An Al atom (bonded to 3 O at 1.74 to 1.78 Å and 1 Pt at 2.45 Å; 2.1 Å into the amorphous Al2O3 from the electrode's outer plane) in a stack of metal-insulator-metal structure with Pt(111) electrodes and an amorphous Al2O3 dielectric was studied in r2SCAN ΔSCF (remark: atoms' shifts narrowly missed their lab check; one small model of the interface; the shift's zero is unsure by a few tenths of an eV; the frozen core made Al's shifts 12% off in test molecules), where its ΔEB(Al 2p) relative to the a-Al2O3 average taken 3–5.5 Å from the metal electrode equals -1.04 eV.

Within r2SCAN ΔSCF on HSE06 geometries, an Al atom (bonded to 3 O at 1.75 to 1.78 Å and 1 N at 1.83 Å; bonded to the added N; 0.5 Å into the amorphous Al2O3 from the interface) at an O vacancy with added N (charge 0; spin moment 1 μB; 0.6 Å into the amorphous InGaZnO4 from the interface) in a stack of amorphous Al2O3 on amorphous InGaZnO4 (remark: atoms' shifts narrowly missed their lab check; one small model of the interface; the mean of any spin-split line; the frozen core made Al's shifts 12% off in test molecules) is found to have an Al 2p XPS peak shift toward higher binding energy from the average position inside the amorphous Al2O3 before the defect is introduced of -0.46 eV.

Within HSE06 ΔSCF, an Al atom (bonded to 1 O at 1.78 Å and 3 N at 1.84 to 1.95 Å; 0.8 Å into the amorphous Si3N4 from the interface) in a stack of amorphous Al2O3 on amorphous Si3N4 (remark: atoms' shifts narrowly missed their lab check; one small model of the interface; the frozen core made Al's shifts 12% off in test molecules; the band offset between the layers probably has the wrong sign) is found to have an Al 2p BE shift (reference: mean peak position inside the amorphous Al2O3 film) of -0.81 eV.

A C_Al center in corundum (Al2O3) (charge +1, atom: Al with 6 O at 1.79 to 2.26 Å, 3.1 Å from the defect) was studied in HSE06 ΔSCF on r2SCAN geometries (remark: such values missed their lab check, which had only other elements), where its ΔBE(Al 2p) vs. defect-free bulk equals 0.67 eV.

Within HSE06 ΔSCF, an Al atom (bonded to 4 O at 1.74 to 1.88 Å; 2.7 Å from the defect's centre; 5.0 Å into the amorphous Al2O3 from the interface) at an O vacancy with added N (charge +1; 5.2 Å into the amorphous Al2O3 from the interface) in a stack of a-Al2O3 on a-In3GaZn2O8 (remark: atoms' shifts narrowly missed their lab check; one small model of the interface; includes a wider rearrangement of the stack; the frozen core made Al's shifts 12% off in test molecules) is found to have an Al 2p XPS peak shift toward higher binding energy from the average position inside the amorphous Al2O3 before the defect is introduced of 0.31 eV.

Within r2SCAN ΔSCF, Al on Zr's site next to a vacancy of O in HfZrO4 (space group Pc) (polar orthorhombic phase, Hf and Zr in alternate (001) planes, charge +1, on the O site with 2 Zr at 2.04 to 2.16 Å and 1 Hf at 2.13 Å, atom: Al with 5 O at 1.82 to 1.95 Å, part of the defect) (remark: such values missed their lab check, which had only other elements) is found to have a ΔEB(Al 2p) relative to Al_Hf (q = -1) of 0.19 eV, an initial-state Al 2p binding-energy shift with respect to the Al_Hf defect with charge -1 of 0.17 eV and a final-state screening term in ΔEB(Al 2p) relative to Al_Hf(q = -1) of 0.02 eV.

Within LAK ΔSCF on r2SCAN geometries, an Al atom (bonded to 3 O at 1.82 to 1.95 Å and 4 W at 2.71 to 3.21 Å; 2.2 Å into the amorphous Al2O3 from the electrode's outer plane) in a stack of amorphous Al2O3 between W(110) electrodes (remark: atoms' shifts narrowly missed their lab check; one small model of the interface; the stack has a lower, rebuilt form; the shift's zero is unsure by a few tenths of an eV; the frozen core made Al's shifts 12% off in test molecules) is found to have a ΔEB(Al 2p) relative to the a-Al2O3 average taken 3–5.5 Å from the metal electrode of -1.90 eV.

An Al atom (bonded to 4 O at 1.74 to 1.79 Å; 3.6 Å into the amorphous Al2O3 from the electrode's outer plane) in a stack of metal-insulator-metal stack (amorphous Al2O3, TaN(001) electrodes, O excess of 4.8 atoms/nm²) was studied in LAK ΔSCF on r2SCAN geometries (remark: atoms' shifts narrowly missed their lab check; one small model of the interface; the stack has a lower, rebuilt form; the shift's zero is unsure by a few tenths of an eV; the frozen core made Al's shifts 12% off in test molecules), where its ΔEB(Al 2p) relative to the a-Al2O3 average taken 3–5.5 Å from the metal electrode equals -0.54 eV.

Within PBEsol ΔSCF on r2SCAN geometries, an As_Al center in wurtzite AlN (space group P63mc, No. 186) (charge -2, atom: Al with 5 N at 1.93 to 2.08 Å, 4.6 Å from the defect) (remark: such values missed their lab check, which had only other elements) is found to have a ΔBE(Al 2p) vs. defect-free bulk of -0.80 eV.

An Al atom (bonded to 1 H at 1.62 Å and 3 O at 1.73 to 1.82 Å; bonded to the added H; 4.6 Å into the amorphous Al2O3 from the interface) at interstitial H (charge -1; 5.4 Å into the amorphous Al2O3 from the interface) in a stack of amorphous Al2O3 on amorphous SiO2 was studied in HSE06 ΔSCF (remark: atoms' shifts narrowly missed their lab check; one small model of the interface; includes a wider rearrangement of the stack; atoms move off their sites; the frozen core made Al's shifts 12% off in test molecules), where its Al 2p XPS peak shift toward higher binding energy from the average position inside the amorphous Al2O3 before the defect is introduced equals -0.92 eV.

The V_In–Al_Zn center in GaInO4Zn (space group P2/m, No. 10) (Ga and Zn ordered in rows, charge -2, on the In site with 6 O at 2.15 to 2.21 Å, atom: Al with 4 O at 1.75 to 1.83 Å, part of the defect) was studied in HSE06 ΔSCF on r2SCAN geometries (remark: such values missed their lab check, which had only other elements), where its ΔEB(Al 2p) relative to Al_Ga (q = 0) equals -0.37 eV.

An Al atom (bonded to 3 N at 1.84 Å; 0.0 Å from the defect's centre; 1.2 Å into the Al0.25Ga0.75N from the interface at the metal face (0001) of Al0.25Ga0.75N) at an Al dangling bond (backed by three N) (charge +1; 1.2 Å into the Al0.25Ga0.75N from the interface at the metal face (0001) of Al0.25Ga0.75N) in a stack of slab of Al0.25Ga0.75N with Si3N4-covered polar faces was studied in HSE06 ΔSCF (remark: atoms' shifts narrowly missed their lab check; one small model of the interface; the frozen core made Al's shifts 12% off in test molecules), where its change in the same atom's Al 2p binding energy on introducing the defect equals 1.58 eV.

An Al atom (bonded to 5 O at 1.80 to 2.18 Å; 6.0 Å into the amorphous Al2O3 from the interface) in a stack of Ge(001)–Al2O3 interface was studied in HSE06 ΔSCF (remark: atoms' shifts narrowly missed their lab check; one small model of the interface; the frozen core made Al's shifts 12% off in test molecules), where its Al 2p BE shift (reference: mean peak position inside the amorphous Al2O3 film) equals 0.41 eV.

Within r2SCAN ΔSCF on HSE06 geometries, the mean line of the regular Al atoms inside the amorphous Al2O3 in a stack of Al2O3 on (0001)-oriented Al0.25Ga0.75N (remark: one small model of the interface; the glass has partly ordered; the frozen core made Al's shifts 12% off in test molecules; includes this model's interface dipole) is found to have an aluminum 2p binding energy minus its average over the interior of the Al0.25Ga0.75N of 1.30 eV.

An Al atom (bonded to 5 O at 1.72 to 2.21 Å; 1.9 Å into the amorphous Al2SiO5 from the interface at the Ga face (0001) of GaN) in a stack of Al2SiO5 on (0001)-oriented GaN was studied in r2SCAN ΔSCF on HSE06 geometries (remark: atoms' shifts narrowly missed their lab check; one small model of the interface; the frozen core made Al's shifts 12% off in test molecules), where its Al 2p BE shift (reference: mean peak position inside the amorphous Al2SiO5 film) equals -0.44 eV.

Within HSE06 ΔSCF on r2SCAN geometries, the F_O–Al_Hf center in baddeleyite-type HfO2 (charge 0, on the O site with 3 Hf at 2.04 to 2.14 Å, atom: Al with 5 O at 1.84 to 2.02 Å and 1 F at 2.36 Å, part of the defect) (remark: such values missed their lab check, which had only other elements) is found to have a ΔEB(Al 2p) relative to Al_Hf (q = -1) of 0.33 eV.

Within r2SCAN ΔSCF, the O_i–Al_Si center in beta-N4Si3 (charge -1, atom: Al with 4 N at 1.84 to 1.95 Å and 1 O at 1.88 Å, part of the defect) (remark: such values missed their lab check, which had only other elements) is found to have a ΔEB(Al 2p) relative to Al_Si (q = -1) of 0.28 eV, an initial-state Al 2p binding-energy shift with respect to the Al_Si defect with charge -1 of 0.28 eV and a final-state screening term in ΔEB(Al 2p) relative to Al_Si(q = -1) of 0.00 eV.

Within PBEsol ΔSCF on HSE06 geometries, an Al atom (bonded to 4 O at 1.73 to 1.96 Å; 2.2 Å from the defect's centre; 1.7 Å into the amorphous Al2O3 from the interface) at an O vacancy (charge +2; 3.3 Å into the amorphous Al2O3 from the interface) in a stack of Al2O3 on cation-terminated In0.5Ga0.5As(001) (remark: atoms' shifts narrowly missed their lab check; one small model of the interface; the alloy is an ordered stand-in; the frozen core made Al's shifts 12% off in test molecules) is found to have an Al 2p XPS peak shift toward higher binding energy from the average position inside the amorphous Al2O3 before the defect is introduced of 1.09 eV, an initial-state contribution to the Al 2p core-level shift relative to the mean line position inside defect-free amorphous Al2O3 of 1.43 eV and a final-state relaxation component of the aluminum 2p photoemission shift from the average line inside the amorphous Al2O3 before the defect is introduced of -0.34 eV.

An Al atom (bonded to 3 O at 1.68 to 1.73 Å; 2.0 Å from the defect's centre; 4.6 Å into the amorphous Al2O3 from the interface at the Ga face (0001) of GaN) at an O vacancy (charge +2; 4.8 Å into the amorphous Al2O3 from the interface at the Ga face (0001) of GaN) in a stack of Al2O3 on (0001)-oriented GaN was studied in r2SCAN ΔSCF on HSE06 geometries (remark: atoms' shifts narrowly missed their lab check; one small model of the interface; the glass has partly ordered; includes a wider rearrangement of the stack; the frozen core made Al's shifts 12% off in test molecules; not converged with the cell's size), where its change in the same atom's Al 2p binding energy on introducing the defect equals 1.80 eV.

Within HSE06 ΔSCF on r2SCAN geometries, Al on Si's site next to interstitial Li in diamond cubic Si (space group Fd-3m) (charge 0, atom: Al with 4 Si at 2.37 to 2.47 Å and 1 Li at 2.44 Å, part of the defect) (remark: such values missed their lab check, which had only other elements; one k-point can split like atoms by about 0.3 eV) is found to have a ΔEB(Al 2p) relative to Al_Si (q = -1) of 0.57 eV.

An Al atom (bonded to 5 O at 1.69 to 2.02 Å; 2.4 Å into the amorphous Al2O3 from the interface) in a stack of a-Al2O3-coated WSe2 monolayer was studied in r2SCAN ΔSCF on HSE06+D3(BJ) geometries (remark: atoms' shifts narrowly missed their lab check; one small model of the interface; the frozen core made Al's shifts 12% off in test molecules), where its Al 2p BE shift (reference: mean peak position inside the amorphous Al2O3 film) equals -0.66 eV.

An Al atom (bonded to 5 O at 1.75 to 1.96 Å; 5.5 Å into the amorphous Al2O3 from the interface) in a stack of Al2O3 on Ga-terminated GaAs(001) was studied in PBEsol ΔSCF on HSE06 geometries (remark: atoms' shifts narrowly missed their lab check; one small model of the interface; the frozen core made Al's shifts 12% off in test molecules), where its Al 2p BE shift (reference: mean peak position inside the amorphous Al2O3 film) equals -0.50 eV, its Al 2p BE shift due to initial-state effects, relative to the average BE inside the a-Al2O3 layer equals -0.43 eV and its final-state term of ΔEB(Al 2p) relative to the mean line inside the a-Al2O3 equals -0.07 eV.

As on Al's site in zinc-blende AlAs (space group F-43m) (charge 0, atom: Al with 4 As at 2.45 to 2.46 Å, 4.1 Å from the defect) was studied in HSE06 ΔSCF on r2SCAN geometries (remark: such values missed their lab check, which had only other elements), where its ΔBE(Al 2p) vs. defect-free bulk equals 0.00 eV.

An Al atom (bonded to 5 O at 1.83 to 1.95 Å; 4.4 Å from the defect's centre; 1.0 Å into the amorphous Al2O3 from the interface) at interstitial H (charge +1; 2.2 Å into the amorphous Al2O3 from the interface) in a stack of a-ZrO2 on a-Al2O3 was studied in PBEsol ΔSCF on HSE06 geometries (remark: atoms' shifts narrowly missed their lab check; one small model of the interface; includes a wider rearrangement of the stack; the frozen core made Al's shifts 12% off in test molecules), where its change in the same atom's Al 2p binding energy on introducing the defect equals 0.09 eV, its Al 2p initial-state shift referenced to the same atom without the defect equals 0.09 eV and its final-state term of ΔEB(Al 2p) relative to the same atom in the defect-free model equals 0.00 eV.

Within r2SCAN ΔSCF on HSE06 geometries, an Al atom (bonded to 5 O at 1.79 to 1.89 Å; 2.9 Å into the amorphous Al2O3 from the interface) in a stack of Al2O3 on indium-terminated (001) InAs (remark: atoms' shifts narrowly missed their lab check; one small model of the interface; the frozen core made Al's shifts 12% off in test molecules) is found to have an Al 2p BE shift (reference: mean peak position inside the amorphous Al2O3 film) of -0.40 eV.

An Al atom (bonded to 1 H at 1.77 Å and 4 N at 1.92 to 2.00 Å; bonded to the added H; 4.2 Å into the Al0.25Ga0.75N from the interface at the Ga face (0001) of GaN) at interstitial H (charge -1; 4.8 Å into the Al0.25Ga0.75N from the interface at the Ga face (0001) of GaN) in a stack of pseudomorphic Al0.25Ga0.75N on GaN(0001) was studied in PBEsol ΔSCF on HSE06 geometries (remark: atoms' shifts narrowly missed their lab check; one small model of the interface; the alloy is an ordered stand-in; the frozen core made Al's shifts 12% off in test molecules), where its change in the same atom's Al 2p binding energy on introducing the defect equals -0.61 eV, its Al 2p initial-state shift referenced to the same atom without the defect equals -0.52 eV and its final-state term of ΔEB(Al 2p) relative to the same atom in the defect-free model equals -0.09 eV.

An Al atom (bonded to 5 O at 1.77 to 2.05 Å; 3.2 Å into the amorphous Al2O3 from the SiO2/Al2O3 interface nearest the channel's lower face) in a stack of Al2O3/SiO2/Si(001) was studied in r2SCAN ΔSCF on HSE06 geometries (remark: atoms' shifts narrowly missed their lab check; one small model of the interface; a final state kept from drawing electrons into an empty level; the frozen core made Al's shifts 12% off in test molecules), where its Al 2p BE shift (reference: mean peak position inside the amorphous Al2O3 film) equals 0.43 eV.

An Al atom (bonded to 4 O at 1.76 to 1.87 Å; bonded to the added O; 3.2 Å into the amorphous Al2O3 from the electrode's outer plane) at interstitial O (2.1 Å into the amorphous Al2O3 from the electrode's outer plane) in a stack of metal-insulator-metal stack (amorphous Al2O3, TiN(001) electrodes, O excess of 5.2 atoms/nm²) was studied in PBEsol ΔSCF on r2SCAN geometries (remark: atoms' shifts narrowly missed their lab check; one small model of the interface; the stack has a lower, rebuilt form; includes a wider rearrangement of the stack; atoms move off their sites; the shift's zero is unsure by a few tenths of an eV; the frozen core made Al's shifts 12% off in test molecules), where its Al 2p core-level shift (CLS) referenced to the average binding energy 3 to 5.5 Å from the metal in amorphous Al2O3 with the defect absent equals 0.20 eV, its Al 2p core-level shift in the initial-state approximation, referenced to the average over sites 3–5.5 Å from the metal in defect-free a-Al2O3 equals 0.41 eV and its total minus initial-state Al 2p binding-energy shift, both referenced to the average 3–5.5 Å from the metal in amorphous Al2O3 without the defect equals -0.21 eV.

Within LAK ΔSCF on r2SCAN geometries, an Al atom (bonded to 7 Ti at 2.73 to 2.89 Å and 2 Hf at 2.76 to 3.02 Å; in the electrode's outer plane) in a stack of amorphous HfO2 between Ti3AlC(001) electrodes (remark: atoms' shifts narrowly missed their lab check; one small model of the interface; the stack's own moments are left out; the frozen core made Al's shifts 12% off in test molecules) is found to have an Al 2p core-level shift relative to the mean binding energy inside the electrode of -0.55 eV.

Al on Ga's site next to a vacancy of Ga in β-Ga2O3 (space group C2/m) (charge -3, on the Ga site with 4 O at 1.84 to 1.87 Å, atom: Al with 6 O at 1.87 to 1.95 Å, part of the defect) was studied in HSE06 ΔSCF on r2SCAN geometries (remark: such values missed their lab check, which had only other elements), where its ΔEB(Al 2p) relative to Al_Ga (q = 0) equals -1.96 eV.

Within r2SCAN ΔSCF on HSE06 geometries, an Al atom (bonded to 1 H at 1.69 Å and 4 O at 1.84 to 1.92 Å; bonded to the added H; 3.6 Å into the amorphous Al2O3 from the interface) at interstitial H (charge -1; 2.3 Å into the amorphous Al2O3 from the interface) in a stack of orthorhombic-phase (100) Hf0.5Zr0.5O2 on top of a-Al2O3 (remark: atoms' shifts narrowly missed their lab check; one small model of the interface; the alloy is an ordered stand-in; includes a wider rearrangement of the stack; atoms move off their sites; the frozen core made Al's shifts 12% off in test molecules) is found to have an Al 2p XPS peak shift toward higher binding energy from the average position inside the amorphous Al2O3 before the defect is introduced of -0.51 eV.